Computed values

Q: What does r2SCAN+rVV10 give for the short-circuited TiN(111)/Pca2_1-Hf₀.₅Zr₀.₅O₂(001)/TiN(111) heterostructure with each electrode terminated by its Ti plane (8 cation planes thick, ordered alloy, rock-salt TiN strained to fit the film, abrupt single-domain model, polarization counted from cubic fluorite, with W in place of the metal of the electrode's first plane at its top interface, polarized toward the top interface, planes counted from the interface that the polarization points away from) (remark: not checked against measurements)?
A: The cation ⟨q_Bader⟩ in cation layer 1 is 2.22 e, the cation ⟨q_Bader⟩ in cation layer 2 is 2.66 e, the cation ⟨q_Bader⟩ in cation layer 3 is 2.67 e, the cation ⟨q_Bader⟩ in cation layer 4 is 2.67 e, the cation ⟨q_Bader⟩ in cation layer 5 is 2.67 e and the cation ⟨q_Bader⟩ in cation layer 6 is 2.67 e.

Q: What does r2SCAN+rVV10 give for the short-circuited IrO₂(100)/Pca2_1-Hf₀.₅Zr₀.₅O₂(001)/IrO₂(100) heterostructure with each electrode terminated by its O plane (8 cation planes thick, ordered alloy, rutile IrO2 strained to fit the film, abrupt single-domain model, polarization counted from cubic fluorite, with 1 O removed for each outermost cation at its top interface, polarized toward the top interface, planes counted from the interface that the polarization points away from) (remark: not checked against measurements; some inner layers became tetragonal or distorted; an electrode reconstructed)?
A: The cation ⟨q_Bader⟩ in cation layer 1 is 2.65 e, the cation ⟨q_Bader⟩ in cation layer 2 is 2.67 e, the cation ⟨q_Bader⟩ in cation layer 3 is 2.68 e, the cation ⟨q_Bader⟩ in cation layer 4 is 2.67 e, the cation ⟨q_Bader⟩ in cation layer 5 is 2.67 e and the cation ⟨q_Bader⟩ in cation layer 6 is 2.67 e.

Task: estimate the r2SCAN+rVV10 result for a wurtzite AlN(0001) film sandwiched between two Pt(111) electrodes under short-circuit boundary conditions (8 cation planes thick, fcc Pt strained to fit the film, abrupt single-domain model, with 1/3 N removed for each outermost cation at its top interface, polarized away from the top interface, planes counted from the interface that the polarization points away from) (remark: not checked against measurements; an electrode reconstructed).
Answer: cation ⟨q_Bader⟩ in cation layer 1 2.33 e, cation ⟨q_Bader⟩ in cation layer 2 2.40 e, cation ⟨q_Bader⟩ in cation layer 3 2.40 e, cation ⟨q_Bader⟩ in cation layer 4 2.40 e, cation ⟨q_Bader⟩ in cation layer 5 2.40 e and cation ⟨q_Bader⟩ in cation layer 6 2.40 e

Q: What does r2SCAN+rVV10 give for a shorted capacitor of tetragonal (P4mm) KNbO3 (001) between Co-ended CoAl(001) electrodes (16 cation planes thick, ending in NbO2 below and KO above, CsCl-type CoAl strained to fit the film, abrupt single-domain model, polarized toward the top interface, planes counted from the interface that the polarization points away from) (remark: not checked against measurements)?
A: The cation ⟨q_Bader⟩ in cation layer 1 is 2.54 e, the cation ⟨q_Bader⟩ in cation layer 2 is 0.84 e, the cation ⟨q_Bader⟩ in cation layer 3 is 2.85 e, the cation ⟨q_Bader⟩ in cation layer 4 is 0.83 e, the cation ⟨q_Bader⟩ in cation layer 5 is 2.86 e and the cation ⟨q_Bader⟩ in cation layer 6 is 0.83 e.

Task: estimate the r2SCAN+rVV10 result for a shorted capacitor of wurtzite AlN (0001) between Cr(111) electrodes (8 cation planes thick, bcc Cr strained to fit the film, abrupt single-domain model, planes counted from the interface that the polarization points away from) (remark: not checked against measurements; an electrode reconstructed).
Answer: cation ⟨q_Bader⟩ in cation layer 1 2.38 e, cation ⟨q_Bader⟩ in cation layer 2 2.39 e, cation ⟨q_Bader⟩ in cation layer 3 2.40 e, cation ⟨q_Bader⟩ in cation layer 4 2.40 e, cation ⟨q_Bader⟩ in cation layer 5 2.40 e and cation ⟨q_Bader⟩ in cation layer 6 2.40 e

Task: estimate the r2SCAN+rVV10 result for a short-circuited TiB₂(0001)/Zn₀.₆₇Mg₀.₃₃O(0001)/TiB₂(0001) capacitor with a wurtzite film and B-terminated electrodes (t = 8 cation planes, ordered alloy with the scarcer cation in zigzag chains, TiB₂ (AlB₂ structure) with in-plane lattice set to the film's, abrupt interfaces, single ferroelectric domain, plane index counted from the interface P is directed away from) (remark: not checked against measurements; the electrode is strained by up to 7.3%; an electrode reconstructed).
Answer: cation ⟨q_Bader⟩ in cation layer 1 1.41 e, cation ⟨q_Bader⟩ in cation layer 2 1.40 e, cation ⟨q_Bader⟩ in cation layer 3 1.41 e, cation ⟨q_Bader⟩ in cation layer 4 1.40 e, cation ⟨q_Bader⟩ in cation layer 5 1.40 e and cation ⟨q_Bader⟩ in cation layer 6 1.40 e

Q: What does r2SCAN+rVV10 give for a metal-ferroelectric-metal stack of (001)-oriented Pca2_1 Hf₀.₅Zr₀.₅O₂ and Ni(001) electrodes at zero bias (10 cation monolayers, chemically ordered, fcc Ni epitaxially strained to the ferroelectric, atomically sharp interfaces, monodomain, P referenced to the Fm-3m fluorite phase, layers counted along P) (remark: not checked against measurements)?
A: The cation ⟨q_Bader⟩ in cation layer 1 is 2.58 e, the cation ⟨q_Bader⟩ in cation layer 2 is 2.67 e, the cation ⟨q_Bader⟩ in cation layer 3 is 2.67 e, the cation ⟨q_Bader⟩ in cation layer 4 is 2.67 e, the cation ⟨q_Bader⟩ in cation layer 5 is 2.67 e and the cation ⟨q_Bader⟩ in cation layer 6 is 2.67 e.

Task: estimate the r2SCAN+rVV10 result for a (001)-oriented tetragonal BaTiO₃ film (P4mm) sandwiched between shorted oxygen-terminated RuO₂(110) electrodes (11 cation planes thick, ending in BaO, rutile RuO2 strained to fit the film, single domain, polarity named as it started, planes counted from the interface that the polarization points away from) (remark: not checked against measurements; the film didn't stay uniform, so its phase and any polarization are only the starting ones; an interface reacted).
Answer: cation ⟨q_Bader⟩ in cation layer 1 1.58 e, cation ⟨q_Bader⟩ in cation layer 2 2.23 e, cation ⟨q_Bader⟩ in cation layer 3 1.56 e, cation ⟨q_Bader⟩ in cation layer 4 2.29 e, cation ⟨q_Bader⟩ in cation layer 5 1.56 e and cation ⟨q_Bader⟩ in cation layer 6 2.29 e

Task: estimate the r2SCAN+rVV10 result for a wurtzite Al₀.₆₇Sc₀.₃₃N(0001) film sandwiched between two Pt(111) electrodes under short-circuit boundary conditions (8 cation planes thick, ordered alloy with zigzag chains of the rarer cation, fcc Pt strained to fit the film, abrupt single-domain model, with Mo in place of the metal of the electrode's first plane at its top interface, polarized toward the top interface, planes counted from the interface that the polarization points away from) (remark: not checked against measurements; an electrode reconstructed).
Answer: cation ⟨q_Bader⟩ in cation layer 1 2.23 e, cation ⟨q_Bader⟩ in cation layer 2 2.23 e, cation ⟨q_Bader⟩ in cation layer 3 2.23 e, cation ⟨q_Bader⟩ in cation layer 4 2.23 e, cation ⟨q_Bader⟩ in cation layer 5 2.23 e and cation ⟨q_Bader⟩ in cation layer 6 2.23 e

Task: estimate the r2SCAN+rVV10 result for a shorted capacitor of polar (Pca21) Hf0.5Zr0.5O2 (001) between Mo(110) electrodes (8 cation planes thick, ordered alloy, bcc Mo strained to fit the film, abrupt single-domain model, polarization counted from cubic fluorite, with Ti in place of the metal of the electrode's first plane at its top interface, polarized away from the top interface, planes counted from the interface that the polarization points away from) (remark: not checked against measurements).
Answer: cation ⟨q_Bader⟩ in cation layer 1 2.26 e, cation ⟨q_Bader⟩ in cation layer 2 2.67 e, cation ⟨q_Bader⟩ in cation layer 3 2.67 e, cation ⟨q_Bader⟩ in cation layer 4 2.67 e, cation ⟨q_Bader⟩ in cation layer 5 2.67 e and cation ⟨q_Bader⟩ in cation layer 6 2.67 e

Task: estimate the r2SCAN+rVV10 result for a shorted capacitor of wurtzite Al0.67Sc0.33N (0001) on Pt(111) and under Nb-ended NbN(111) (8 cation planes thick, ordered alloy with zigzag chains of the rarer cation, fcc Pt and rock-salt NbN strained to fit the film, abrupt single-domain model, polarized away from the top interface, planes counted from the interface that the polarization points away from) (remark: not checked against measurements; the top electrode is strained by up to 5.0%).
Answer: cation ⟨q_Bader⟩ in cation layer 1 2.20 e, cation ⟨q_Bader⟩ in cation layer 2 2.22 e, cation ⟨q_Bader⟩ in cation layer 3 2.23 e, cation ⟨q_Bader⟩ in cation layer 4 2.23 e, cation ⟨q_Bader⟩ in cation layer 5 2.23 e and cation ⟨q_Bader⟩ in cation layer 6 2.23 e

Task: estimate the r2SCAN+rVV10 result for a ferroelectric Pca2_1 Hf₀.₅Zr₀.₅O₂(111) film sandwiched between Ru(0001) electrodes under short-circuit conditions (6 cation planes thick, ordered alloy, hcp Ru strained to fit the film, abrupt single-domain model, polarization counted from cubic fluorite, with Ta in place of the metal of the electrode's first plane at its top interface, polarized toward the top interface, planes counted from the interface that the polarization points away from) (remark: not checked against measurements; the film became distorted at an interface).
Answer: cation ⟨q_Bader⟩ in cation layer 1 2.56 e, cation ⟨q_Bader⟩ in cation layer 2 2.67 e, cation ⟨q_Bader⟩ in cation layer 3 2.67 e, cation ⟨q_Bader⟩ in cation layer 4 2.67 e, cation ⟨q_Bader⟩ in cation layer 5 2.67 e and cation ⟨q_Bader⟩ in cation layer 6 2.35 e

Q: What does r2SCAN+rVV10 give for a wurtzite Al₀.₆₇Sc₀.₃₃N(0001) film sandwiched between two Al(111) electrodes under short-circuit boundary conditions (8 cation planes thick, ordered alloy with zigzag chains of the rarer cation, fcc Al strained to fit the film, abrupt single-domain model, polarized from bottom to top, with one N vacancy in the outermost layer at the bottom interface, one per 55 Å², neutral cell, planes counted from the interface that the polarization points away from) (remark: not checked against measurements; an electrode reconstructed)?
A: The cation ⟨q_Bader⟩ in cation layer 1 is 1.99 e, the cation ⟨q_Bader⟩ in cation layer 2 is 2.23 e, the cation ⟨q_Bader⟩ in cation layer 3 is 2.22 e, the cation ⟨q_Bader⟩ in cation layer 4 is 2.23 e, the cation ⟨q_Bader⟩ in cation layer 5 is 2.23 e and the cation ⟨q_Bader⟩ in cation layer 6 is 2.23 e.